Task: estimate the transition-state theory on HSE06-D3(BJ)//r2SCAN+rVV10 result for HfCl4 adsorbed on a full inhibitor layer of octylphosphonic acid (bound by OctPO3H2 + OH* → PC8H17O3* + H* + H2O; 5.0 per nm²) on OH-terminated amorphous HfO2 (6.7 OH nm⁻²) (1.19 nm² cell) (remark: not checked against measurements; one patch of a glass that a learned potential made; the reference layer relaxed to a lower form; with estimated vibrations).
Answer: log10 of the rate coefficient for molecular desorption in s⁻¹ at 150 °C 12.8

Task: estimate the transition-state theory on rev-vdW-DF2//r2SCAN+rVV10 result for H2 adsorbed on a full inhibitor layer of methanesulfonic acid (bound by MeSO3H → CH3SO3* + ½ H2; 5.6 per nm²) on pristine TiN(100) (1.78 nm² cell) (remark: r2SCAN+rVV10 missed its lab check on layers' densities and losses).
Answer: log10 of the rate coefficient for molecular desorption in s⁻¹ at 150 °C 12.9, log10 of the rate coefficient for molecular desorption in s⁻¹ at 250 °C 12.9, log10 of the rate coefficient for molecular desorption in s⁻¹ at 350 °C 12.8 and log10 of the rate coefficient for molecular desorption in s⁻¹ at 450 °C 12.7

Task: estimate the transition-state theory on optB88-vdW//r2SCAN+rVV10 result for tris(tert-butoxy)(hydroxy)silane adsorbed on a full inhibitor layer of butanethiol (bound by BuSH → C4H9S* + ½ H2; 6.1 per nm²), less one molecule per cell, on clean W(110) surface (1.48 nm² cell) (remark: not checked against measurements; the reference layer relaxed to a lower form; with estimated vibrations).
Answer: log10 of the rate coefficient for molecular desorption in s⁻¹ at 150 °C 9.0, log10 of the rate coefficient for molecular desorption in s⁻¹ at 250 °C 11.0 and log10 of the rate coefficient for molecular desorption in s⁻¹ at 350 °C 12.4

Task: estimate the transition-state theory on optB88-vdW//r2SCAN+rVV10 result for (cyclopentadienyl)tris(dimethylamido)hafnium adsorbed on α-cristobalite SiO2(101) with 4.9 Si-H per nm² (1.63 nm² cell) (remark: not checked against measurements).
Answer: log10 of the rate coefficient for molecular desorption in s⁻¹ at 150 °C 10.2, log10 of the rate coefficient for molecular desorption in s⁻¹ at 250 °C 11.9 and log10 of the rate coefficient for molecular desorption in s⁻¹ at 350 °C 13.0

Q: What does transition-state theory on rev-vdW-DF2//r2SCAN+rVV10 give for tetraisopropoxohafnium adsorbed on a full inhibitor layer of acetic acid (bound by AcOH → C2H3O2* + ½ H2; 6.7 per nm²), less one molecule per cell, on clean Cu(111) surface (1.48 nm² cell) (remark: not checked against measurements; with estimated vibrations)?
A: The log10 of the rate coefficient for molecular desorption in s⁻¹ at 150 °C is 12.7.

Task: estimate the transition-state theory on rev-vdW-DF2//r2SCAN+rVV10 result for tricarbonyl(2,3-dimethylbutadiene)ruthenium adsorbed on Ru(0001), with a full layer of H in fcc hollows (1.01 nm² cell) (remark: not checked against measurements; another reaction may be faster).
Answer: log10 of the rate coefficient for molecular desorption in s⁻¹ at 150 °C 12.0

Task: estimate the transition-state theory on HSE06-D3(BJ)//r2SCAN+rVV10 result for Mo(CO)6 adsorbed on hydroxylated rutile-type SnO2(110) with 4.7 μ1-OH and 4.7 μ2-OH per nm² (1.29 nm² cell) (remark: not checked against measurements; sensitive to the slab's thickness).
Answer: log10 of the rate coefficient for molecular desorption in s⁻¹ at 150 °C 11.8 and log10 of the rate coefficient for molecular desorption in s⁻¹ at 250 °C 12.7